## gaseous IF6, name: iodine hexafluoride
G0W0@ωB97X-D3(BJ)//ωB97X-D3(BJ) results
remark: not checked against measurements
binding energy of occupied level 1 (counted from the highest, with levels of like energy grouped): 11.0 eV
binding energy of occupied level 2 (counted from the highest, with levels of like energy grouped): 15.9 eV
binding energy of occupied level 3 (counted from the highest, with levels of like energy grouped): 16.5 eV
binding energy of occupied level 4 (counted from the highest, with levels of like energy grouped): 16.8 eV
binding energy of occupied level 5 (counted from the highest, with levels of like energy grouped): 17.5 eV
binding energy of occupied level 6 (counted from the highest, with levels of like energy grouped): 17.6 eV

## amorphous 3:2:1 indium-gallium-zinc oxide, O atom (bonded to 4 In at 2.15 to 2.30 Å), defect-free, melt-quenched sample 7
HSE06 on r2SCAN geometries results
remark: such values missed their lab check; a learned potential made the glass
quadrupole coupling C_Q of ¹⁷O: -2.48 MHz

## titanium disilicide (TiSi2) [#63], Ni_i
r2SCAN results
remark: not checked against measurements
solution energy (against bulk Ni): -0.09 eV

## Be on Nb's site in amorphous NbN, mean over sites
PBEsol on r2SCAN geometries results
remark: not checked against measurements; a learned potential made the glass; some hops differ from the host atom's; only 1 site gave a value; sites were chosen for an easy hop of the host's atom
binding energy to a neighbouring Nb vacancy (positive if they attract): -0.57 eV
activation energy of the vacancy hop relative to Nb's own (barrier difference less binding): -1.44 eV

## H-saturated Si(100)-2×1 (two H per dimer, one on each Si), band of the antisymmetric C-H stretch of CH3 bonded to C (the lower in wavenumber of 2 such; 4 modes per cell) at the reacting site after the step Si-H* + Ir(acac)3 → Si-Ir(acac)2* + Hacac, slab model with a cell area of 1.2 nm²
r2SCAN+rVV10 results
remark: not checked against measurements; the product may have lower forms
infrared intensity (per cell, field normal to the surface): 8.4 km/mol

## O vacancy near the interface of SiO2 on Si3N4 (model 2), 0.6 Å deep in the a-SiO2 layer measured from interface 1, bonded to 2 Si
HSE06 results
remark: one site in one model; this method missed its lab check
vertical level above valence band of amorphous Si3N4 (charge 0 to -1): 4.73 eV
relaxation energy after the vertical transition (charge 0 to -1): 1.32 eV
vertical level above valence band of amorphous Si3N4 (charge -1 to 0): 2.04 eV
relaxation energy after the vertical transition (charge -1 to 0): 1.37 eV
mass-weighted displacement ΔQ between the charge states (0/-1): 3.4 amu^½ Å

## germanium (100)-(2×1) with a single hydrogen on each dimer atom, etch step (*Ge)GeF3 + F(g) → *Ge• + GeF4(g) (F• breaking the last Ge-Ge back bond; once the site has reacted with 2 HF), in-plane supercell area: 1.28 nm2
r2SCAN+rVV10 results
zero-point correction to the reaction energy (from the separated reactants to the separated products): 0.05 eV

## α-quartz silicon(IV) oxide, Hf_Si-Ge_Si complex, charge -1, spin 1/2, about C1 symmetry, nucleus: Si with 4 O at 1.59 to 1.64 Å, 3.08 Å from the atom with the most spin
r2SCAN on HSE06 geometries results
remark: a lower, rearranged state exists
net spin on the atom (in its Voronoi cell): 0.009 electrons

## clean Cu(100), ordered monolayer of the thiol C11H25NS (R-SH → RS* + ½ H2, R = 11-aminoundecyl), 4.51 molecules/nm², 2 per cell
optB88-vdW on rev-vdW-DF2 geometries results
remark: not checked against measurements; noisy by about 0.05 eV
work function of the uncoated surface: 4.85 eV

## amorphous 1:4:1 indium-gallium-zinc oxide, O atom (neighbours Ga at 1.83 Å (which has 4 O), Ga at 1.90 Å (4 O), Zn at 2.00 Å (4 O); 2.4 Å from the defect) at an O vacancy (charge +2; the missing O was bonded to 2 Ga and 1 Zn; nearest metals Ga at 2.3 Å, Zn at 2.4 Å, Ga at 2.6 Å, Ga at 3.5 Å and Ga at 3.6 Å), broadening of 1 eV, energy axis shifted so the ZnO peak matches experiment
r2SCAN with half a core hole results
remark: not checked against measurements; a learned potential made the glass
peak cross-section of the O K-edge absorption (1st of 4 peaks): 1.09 Mb
peak cross-section of the O K-edge absorption (2nd of 4 peaks): 1.21 Mb
peak cross-section of the O K-edge absorption (3rd of 4 peaks): 0.57 Mb
peak cross-section of the O K-edge absorption (4th of 4 peaks): 0.49 Mb

## zinc-blende boron nitride, Cu substituting for B, net spin 2 μB at charge 0 and 1 μB at charge -1, in a metastable form at charge 0
HISS results
remark: such values missed their lab check
relaxation energy (charge 0, from the geometry of charge -1): 0.41 eV
Huang Rhys factor (charge 0, from the geometry of charge -1): 4.8
effective phonon energy (charge 0, along the 0/-1 configuration coordinate): 67 meV
relaxation energy (charge -1, from the geometry of charge 0): 0.45 eV
Huang Rhys factor (charge -1, from the geometry of charge 0): 5.1
effective phonon energy (charge -1, along the 0/-1 configuration coordinate): 71 meV

## 4H-SiC [P63mc], Cl on C's site next to interstitial O, 4H polytype, charge -1, on the C site with 4 Si at 1.89 Å, atom: Si with 3 C at 1.86 Å, 1 Cl at 2.31 Å and 2 Si at 2.45 to 2.46 Å, 2.3 Å from the defect
HSE06 ΔSCF on r2SCAN geometries results
remark: such values missed their lab check; the frozen core may make Si's shifts 10 to 20% too large
core-level Si 2p binding-energy shift (relative to the same site in the perfect crystal): -1.65 eV
core-level Si 2p binding-energy shift (relative to the mean over Si's sites in the perfect crystal): -1.63 eV